compound; functional; interface energy E_int [J/m2]
interface between NiGe and InGaAs2(001); r2SCAN; 1.14